compound & case & theory & remark & O–Ga bond length [Å] & interatomic distance of the O-Hf bond (substrate to adsorbate) [Å] \\
\hline
amorphous InGaZnO4 with 6.9 OH per nm² & surface O atom (bonded to Ga, and to Hf of the adsorbate; 0.6 Å below the adsorbate-free surface's top heavy atom) beside the adsorbed product of the step O-H* + O-Hf(NMe2)3* → (O)2Hf(NMe2)2* + HNMe2 (earlier: Hf(NMe2)4 binds at O-H and loses NMe2 as HNMe2), coverage 0.86 per nm² & r2SCAN+rVV10 & one small patch, and a learned potential made the glass; the surface is metastable, as it has a lower form; the product may have lower forms & 1.79 & 1.95 \\